isolated Ir(ads) on biaxially strained Mo(110) (ε = −1.5%, compressive) was studied in transition-state theory on PBEsol with r2SCAN+rVV10's prefactor (remark: not checked against measurements), where its rate per path of hopping in the easiest direction (25 °C) equals 0.012 s⁻¹, its rate per path of hopping in the easiest direction (100 °C) equals 8.2 s⁻¹, its rate per path of hopping in the easiest direction (250 °C) equals 13000 s⁻¹ and its rate per path of hopping in the easiest direction (400 °C) equals 810000 s⁻¹. Within r2SCAN ΔSCF on r2SCAN+rVV10 geometries, an F atom (bonded to Mo, and to Si of the surface) of intact adsorbed MoF6 on clean C54-TiSi2(001) (adsorbate coverage of 0.64 per nm²) (remark: its lab check passed, but had no case like this; the thin slab distorts; the surface is metastable, as it has a lower form; partly dissociated, with a bond stretched by over 18%; at best metastable, as a reacted form is lower; a bond of the surface opens) is found to have a core-level F 1s binding energy (from the Fermi level, calibrated to one measured line) of 685.10 eV. Si substituting for Al at the coincidence interface of Al-terminated θ-CuAl2(001) with TiN(001) (one solute atom per 0.72 nm², matched at 1:4 surface cells, rotated by 0°, TiN strained by 0.3% and 0.3%) was studied in PBEsol (remark: the same calculation in r2SCAN missed its lab check; an idealized interface, with no sites tried inside the TiN), where its Rice-Wang change in the work of separation per solute atom (negative if embrittling) (solute on the TiN fracture surface) equals 1.05 eV. the gas-phase dissociation SiF3(hfac)⁺ (rearranged) → SiF2(hfac) + F⁺ (hfac: hexafluoroacetylacetonato) was studied in ωB97M-V//ωB97X-D3(BJ) (remark: not checked against measurements), where its dissociation energy at 0 K equals 11.43 eV. Within r2SCAN+rVV10, a free-standing (0001) film of 6 cation layers cut from wurtzite (P63mc) AlN (2×2 cell, with 2 × (NH2⁻ added on the positive face and H⁺ added on the negative face) per 33 Å² cell) (remark: not checked against measurements; unsure, as the film's gap is nearly or fully closed in r2SCAN+rVV10; rough) is found to have an energy of a triplet state above the singlet of 3.7 eV. Within RPBE, the Σ21 (111) twist grain boundary in fcc Al (remark: the same calculation in r2SCAN missed its lab check) is found to have a grain boundary energy of 0.229 J/m². An O atom (bonded to 1 In and 3 Zn; 3.78 Å from the defect) at interstitial H (charge -1; as H on metal; nearest metals Ga at 1.6 Å, In at 2.2 Å, Zn at 3.2 Å, Zn at 3.3 Å and Zn at 3.3 Å) in amorphous In-Ga-Zn oxide (In:Ga:Zn = 3:1:2) was studied in LAK on r2SCAN geometries (remark: such values missed their lab check; a learned potential made the glass; usually not the lowest form at this charge; the sign means little, as η is near 1), where its quadrupole coupling C_Q of ¹⁷O equals 2.75 MHz. Within harmonic transition-state theory on optB88-vdW//rev-vdW-DF2, AlFI(ads) → AlF(ads) + I(ads) on CoAl(110) with mixed Al/Co termination (remark: the same calculation in rev-vdW-DF2 missed its lab check on barriers; a bond is so stretched that an adsorbate may be little more than its pieces) is found to have a log10 of the forward rate constant in s⁻¹ (200 °C) of 10.8, a log10 of the forward rate constant in s⁻¹ (300 °C) of 11.2 and a log10 of the forward rate constant in s⁻¹ (400 °C) of 11.4. Within LAK on r2SCAN geometries, an O atom (bonded to 1 In and 3 Zn; 3.57 Å from the defect) at interstitial H (charge -1; as a hydroxyl; nearest metals Zn at 2.3 Å, Zn at 2.4 Å, Zn at 2.5 Å, In at 2.5 Å and Zn at 2.7 Å) in amorphous 2:1:3 indium-gallium-zinc oxide (remark: such values missed their lab check; a learned potential made the glass; it may ionize in a larger cell; metals trap two of the electrons, and in HSE06 such forms are almost never as stable as charge +1; includes a lasting rearrangement of the glass) is found to have a quadrupole coupling C_Q of ¹⁷O of -2.89 MHz. F⁻ production by DEA to gas-phase GaFCl2 with GaCl2 as the neutral fragment was studied in B2GP-PLYP-D3(BJ)//ωB97X-D3(BJ) (remark: not checked against measurements), where its thermochemical threshold energy at 0 K equals 1.82 eV. The reaction Ru(cymene)(chd) → Ru(cymene)* + chd (Ru(cymene)(chd) = (1,3-cyclohexadiene)(p-cymene)ruthenium) on OH- and NH-terminated β-Si3N4(0001) (6.0 OH/nm², 6.0 NH/nm²) (surface cell area 1.50 nm², p = 10 Pa) was studied in transition-state theory on rev-vdW-DF2//r2SCAN+rVV10 (remark: this method missed its lab check on sticking probabilities; a lower path may exist; from a constrained structure, not a true saddle; the slab has a lower form; with estimated vibrations), where its log10 of the net rate per site in s⁻¹, ignoring competing reactions (150 °C) equals -33.6, its log10 of the net rate per site in s⁻¹, ignoring competing reactions (250 °C) equals -27.5, its log10 of the net rate per site in s⁻¹, ignoring competing reactions (350 °C) equals -23.3 and its log10 of the net rate per site in s⁻¹, ignoring competing reactions (450 °C) equals -20.3. the gas-phase dissociative electron attachment e⁻ + Hf(tBu)Cl3 → Hf(tBu)Cl2 + Cl⁻ was studied in r2SCAN-D4//ωB97X-D3(BJ) (remark: not checked against measurements), where its thermochemical threshold energy at 0 K equals 1.81 eV. Within HSE06 on r2SCAN geometries, hexagonal SiC (4H, P6₃mc) containing 7.6×10²⁰ As atoms/cm³ in place of 1.56% of the Si atoms (uncharged dopants in a regular array, each on a quasi-cubic site next to 4 carbon atoms, r2SCAN lattice as before doping, 3m symmetry at the dopant, SOC ignored) (remark: this method missed its lab check; another form is close in energy, and other methods may prefer it) is found to have a Fermi level above the valence band edge of 3.367 eV, an optical effective mass of the electrons of 0.433 m_e and a unscreened plasma energy of 1.55 eV. a shorted capacitor of polar (Pca21) Hf0.5Zr0.5O2 (001) between Mo(110) electrodes (8 cation planes thick, ordered alloy, bcc Mo strained to fit the film, abrupt single-domain model, polarization counted from cubic fluorite, with 1/2 O removed and 1/2 F added for each outermost cation at its top interface, polarized toward the top interface) was studied in PBEsol on r2SCAN+rVV10 geometries (remark: not checked against measurements), where its out-of-plane electric field in the film (negative if it opposes the polarization) equals -0.8 MV/cm. Within r2SCAN+rVV10, (dimethylamino)trimethylsilane adsorbed on Si(100)-(2×1), with one H on each dimer atom (1.18 nm² cell) (remark: not checked against measurements) is found to have a molecular adsorption energy (negative if bound) of -0.45 eV. gaseous HfF4(NMe3) (name: tetrafluoro(trimethylamine)hafnium) was studied in ωB97M-V//ωB97X-D3(BJ) (remark: the ion is at best metastable), where its Hf 6s share of the extra electron's orbital in the relaxed anion equals 42 %, its Hf 5d share of the extra electron's orbital in the relaxed anion equals 34 %, its N 2p share of the extra electron's orbital in the relaxed anion equals 6 %, its share of the extra electron's orbital in the relaxed anion that lies outside the free atoms' occupied shells equals 14 % and its root-mean-square radius of the extra electron's orbital in the relaxed anion equals 2.1 Å. Within PBEsol + Boltzmann transport with a constant relaxation time, MoSi2-type Ti2Pd (I4/mmm) (r2SCAN structure) (remark: the same calculation in r2SCAN missed its lab check on Hall coefficients for a constant mean free path) is found to have an ordinary weak-field Hall coefficient at 295 K (negative if electron-like) (field along a) of 0.501 ×10⁻¹⁰ m³/C, an ordinary weak-field Hall coefficient at 295 K (negative if electron-like) (field along c) of -0.842 ×10⁻¹⁰ m³/C and an ordinary weak-field Hall coefficient at 295 K (negative if electron-like) (averaged over directions) of 0.053 ×10⁻¹⁰ m³/C. Within harmonic transition-state theory on r2SCAN+rVV10//rev-vdW-DF2, NH(ads) → H(ads) + N(ads) on Rh(111) at 4.0 nm⁻² C precoverage (lateral cell area: 1.01 nm²) (remark: the same calculation in rev-vdW-DF2 missed its lab check on clean surfaces' barriers; the layer rearranges into a higher form than its reference, and a lower one may exist; the slab's lower magnetic state isn't used) is found to have a log10 of the forward rate constant in s⁻¹ (200 °C) of 1.6, a log10 of the forward rate constant in s⁻¹ (300 °C) of 3.7 and a log10 of the forward rate constant in s⁻¹ (400 °C) of 5.1. Within r2SCAN on HSE06 geometries, B on Si's site in HfSiO4 (I41/amd) (charge 0, spin 1/2, about Cs symmetry, nucleus: Hf with 8 O at 2.11 to 2.33 Å, 3.94 Å from the atom with the most spin) is found to have a net spin on the atom (in its Voronoi cell) of -0.002 electrons. Within r2SCAN+rVV10, benzaldehyde adsorbed on amorphous SiO2 with 4.1 OH per nm² (coverage 0.69 per nm², reacted: its O on 1 Si, 1 of its C on 1 O, inserted into a surface bond, and in the surface 1 Si-O bond opened) (remark: this method missed its lab check; one small patch, and a learned potential made the glass; the surface is metastable, as it has a lower form; other products may be lower) is found to have a reactive adsorption energy from the gas (negative if exothermic) of -1.40 eV. gaseous c-C5HF7 (name: 1,3,3,4,4,5,5-heptafluorocyclopentene) was studied in ωB97M-V//ωB97X-D3(BJ), where its C 2p share of the orbital emptied by vertical ionization equals 72 %, its F 2p share of the orbital emptied by vertical ionization equals 22 %, its share of the orbital emptied by vertical ionization that lies outside the free atoms' occupied shells equals 6 % and its root-mean-square radius of the orbital emptied by vertical ionization equals 1.5 Å. The reaction O-H* + MoCl5 → O-MoCl4* + HCl at a full inhibitor layer of butylphosphonic acid (bound by BuPO3H2 + OH* → PC4H10O3* + H2O; 4.7 per nm²), less one molecule per cell, on amorphous Ta2O5 surface bearing 4.7 OH groups per nm² (surface cell area 1.27 nm², p = 10 Pa) was studied in transition-state theory on r2SCAN+rVV10 (remark: not checked against measurements; from a constrained structure, not a true saddle; one patch of a glass that a learned potential made; the reference layer relaxed to a lower form; the slab has a lower form; with estimated vibrations), where its log10 of the prefactor of the reaction from the adsorbed state in s⁻¹ (400 °C) equals 12.7 and its log10 of the rate constant of the reaction from the adsorbed state in s⁻¹ (400 °C) equals -5.5. The N-Cl pair (NC–ClC) in 4H-carborundum (4H polytype, charge 0, C1 symmetry, atom: the defect's N, with 3 Si as neighbours) was studied in r2SCAN (remark: the structure may be metastable in r2SCAN), where its on-site force constant (stiffest axis, with all other atoms held) equals 32.5 eV/Å², its on-site force constant (middle axis, with all other atoms held) equals 31.8 eV/Å² and its on-site force constant (softest axis, with all other atoms held) equals 6.73 eV/Å². Within a collision-limit estimate on PBE0-D3(BJ), the gas-phase reaction BiCl2(SMe) → BiCl2 + SMe (remark: not checked against measurements) is found to have a log10 of an upper bound on the high-pressure rate constant in s⁻¹ (200 °C) of -5.3, a log10 of an upper bound on the high-pressure rate constant in s⁻¹ (300 °C) of -1.2 and a log10 of an upper bound on the high-pressure rate constant in s⁻¹ (400 °C) of 1.8. SiF2I2(ads) → SiF2I(ads) + I(ads) on CoSi(100) with mixed Co/Si termination was studied in rev-vdW-DF2 (remark: not checked against measurements), where its reaction energy (each species adsorbed separately) equals -1.54 eV. dissociative electron attachment to gas-phase InI yielding I⁻ and In was studied in r2SCAN-D4//ωB97X-D3(BJ) (remark: not checked against measurements), where its thermochemical threshold energy at 0 K equals 0.26 eV. An In atom (bonded to 5 O; 2.59 Å from the defect) at interstitial H (charge +1; as a hydroxyl; nearest metals Zn at 2.5 Å, Ga at 2.5 Å, In at 2.6 Å, In at 3.4 Å and In at 3.4 Å) in InGaZnO4 in the amorphous state was studied in LAK on r2SCAN geometries (remark: such values missed their lab check, which had only other elements; a learned potential made the glass), where its quadrupole coupling C_Q of ¹¹⁵In equals 240 MHz. CH3NCHO adsorbed on the Cu (111) facet was studied in r2SCAN+rVV10//rev-vdW-DF2 (remark: the same calculation in rev-vdW-DF2 missed its lab check), where its formation energy (against CH4(g), NH3(g), H2O(g) and H2(g)) equals 2.34 eV. the reaction RuOF4(g) + (CH3)2NNH2(g) → Ru(s) + CF2O(g) + HCN(g) + 5/2 H2(g) + 1/2 N2(g) + 2 HF(g) was studied in rev-vdW-DF2 (remark: this method missed its lab check, putting depositions too far uphill), where its electronic reaction energy equals -1.30 eV, its reaction free energy with each gas at 1 bar (200 °C) equals -5.21 eV, its reaction free energy with each gas at 1 bar (300 °C) equals -5.88 eV and its reaction free energy with each gas at 1 bar (400 °C) equals -6.56 eV. Within PBE0-D3(BJ)//ωB97X-D3(BJ), the dissociative attachment process e + CFClBr → Br + CFCl⁻ in the gas phase (remark: not checked against measurements) is found to have a thermochemical threshold energy at 0 K of 0.99 eV. gaseous TiF3 (name: titanium trifluoride) was studied in binary-encounter-Bethe (BEB) theory on Hartree-Fock orbitals with an ωB97M-V threshold (remark: not checked against measurements; Hartree-Fock's electronic state may differ from DFT's), where its total electron-impact ionization cross section at 70 eV equals 5.16 Å², its total electron-impact ionization cross section at 100 eV equals 5.66 Å², its total electron-impact ionization cross section at 200 eV equals 5.36 Å², its total electron-impact ionization cross section at 500 eV equals 3.63 Å² and its total electron-impact ionization cross section at 1000 eV equals 2.33 Å². Within r2SCAN+rVV10, the α-Al2O3(0001)-supported Au_2 cluster (bare support) (not reacted with the substrate) (remark: this method missed its lab check; the flat form isn't level) is found to have an energy of the heaped or upright form less the flat-lying form of 0.36 eV.